DFT results

Compound	Case	Functional	Remark	Electrostatic potential step at -2 V/nm [mV]	Electrostatic potential step at -1 V/nm [mV]	Electrostatic potential step at -0.4 V/nm [mV]	Electrostatic potential step at 0 V/nm [mV]	Electrostatic potential step at 0.4 V/nm [mV]	Electrostatic potential step at 1 V/nm [mV]
AbA BcB CaC AbA homostructure of 4 WS2 monolayers	notation starts at the bottom, capitals mark anions, subject to a perpendicular field D/ε0, positive when directed upward, structure kept fixed, step is the potential change from the lower vacuum to the upper, net of the bare applied-field drop	DFT (LDA)	not checked against measurements	-4379.2	-2310.7	-1067.2	-238.3	590.6	1833.9
2L ZrSe2 with antiparallel AbC-AcB stacking order	notation starts at the bottom, capitals mark anions, subject to a perpendicular field D/ε0, positive when directed upward, structure kept fixed, step is the potential change from the lower vacuum to the upper, net of the bare applied-field drop	DFT (LDA)	not checked against measurements; rough where the gap nearly closes	-2046.0	-943.4	-303.1	120.9	545.0	1181.1